According to r2SCAN with HSE06 band edges, Ca incorporated on the Ga sublattice (CaGa) in indium gallium zinc oxide (R3m, rhombohedral) (at the chemical-potential limit giving the lowest formation energy, Δμ(Ca) = -5.47 eV, Δμ(Ga) = -3.76 eV (elemental references)) (remark: not converged with the cell's size; not checked against measurements) has a formation energy in the +1 charge state with the Fermi level at the valence band maximum of 2.46 eV.